Calculated properties

RhCu2In (P4/mmm), +1.2% uniaxial strain along [001] / r2SCAN (remark: without LO-TO splitting) / highest-frequency Γ mode without LO–TO splitting: 226 cm-1
GdSbO4 (P2/c, monoclinic) / CHGNet 0.3.0 (machine-learned potential) (remark: without LO-TO splitting) / highest-frequency Γ mode without LO–TO splitting: 690 cm-1
RhSn (P63/mmc, hexagonal) / r2SCAN (remark: without LO-TO splitting) / highest-frequency Γ mode without LO–TO splitting: 206 cm-1
V3Cr2W7 (Immm, orthorhombic), +3.6% biaxial strain in the (100) plane / PBEsol (remark: without LO-TO splitting) / highest-frequency Γ mode without LO–TO splitting: 296 cm-1
WMo3Se4Te4 (P3m1, trigonal), +2.25% shear strain between [1-100] and [11-20] / r²SCAN+D3(BJ) (remark: without LO-TO splitting) / highest-frequency Γ mode without LO–TO splitting: 344 cm-1
NaScTe2 (P63/mmc) / PBEsol (remark: without LO-TO splitting) / highest-frequency Γ mode without LO–TO splitting: 253 cm-1
LaYAgZn (F-43m, cubic) / PET-MAD-S 1.6 (machine-learned potential) (remark: without LO-TO splitting) / highest-frequency Γ mode without LO–TO splitting: 123 cm-1
Sr2ScO3Cl (P4/nmm, tetragonal) / r2SCAN (remark: without LO-TO splitting) / highest-frequency Γ mode without LO–TO splitting: 660 cm-1
YTa2Ru3 (P4/mmm, tetragonal) / PET-OMAD-S (machine-learned potential) (remark: without LO-TO splitting) / highest-frequency Γ mode without LO–TO splitting: 218 cm-1
ordered ScP0.25As0.75 (Cmmm, orthorhombic), +1.5% uniaxial strain along [010] / r2SCAN (remark: without LO-TO splitting) / highest-frequency Γ mode without LO–TO splitting: 296 cm-1
LiRhPdZn (F-43m) / WC (remark: without LO-TO splitting) / highest-frequency Γ mode without LO–TO splitting: 448 cm-1
Hg2Te2Se3S (Cm, monoclinic), +1.5% biaxial strain in the (001) plane / r²SCAN+D3(BJ) (remark: without LO-TO splitting) / highest-frequency Γ mode without LO–TO splitting: 306 cm-1